B2GP-PLYP-D3(BJ)//ωB97X-D3(BJ) run on the gas-phase dissociative ionization e⁻ + Fe(CO)4(N2) → Fe(CO)4 + N2⁺ + 2 e⁻ (remark: this method's mean absolute error is over its lab check's limit; the double hybrid and the other functionals disagree; a ground state's spin is unsure; spin-contaminated) finished: thermodynamic threshold energy at 0 K = 17.51 eV
ωB97M-V//ωB97X-D3(BJ) run on the gas-phase ion-pair formation e⁻ + Ni(CO)2(NCMe) → Ni(CO)2⁻ + MeCN⁺ + e⁻, NCMe: acetonitrile (remark: not checked against measurements; unsure, as CCSD(T) disagrees; the double hybrid and the other functionals disagree) finished: thermodynamic threshold energy at 0 K = 12.36 eV